Calculated properties

| Crystal | Symmetry | Theory | Result |
|---|---|---|---|
| CeMg$_{2}$Ag$_{4}$ | I4/mmm | r2SCAN | DOS at the Fermi level 0.57 per eV per atom |
| Ba$_{6}$Y$_{2}$Ga$_{4}$O$_{15}$ | P2/c | HSE06 | calculated E$_{g}$^dir 5.33 eV; calculated band gap with SOC 5.32 eV |
| Ti$_{4}$In$_{5}$Al | P4/m | r2SCAN | Drude plasma energy ħΩ_p 2.55 eV; rms band velocity at the Fermi level 3.02 ×10⁵ m/s; resistivity–mean free path product (ρλ) 25.0 ×10⁻¹⁶ Ω m²; minimum plasma frequency 1.76 eV; maximum plasma frequency 2.86 eV; resistivity–mean free path product along the best axis 20.9 ×10⁻¹⁶ Ω m² |
| Li3Ag2Cl6 | C2/m | HSE06 | size of the largest magnetic moment inside any silver atomic sphere 0.21 μB |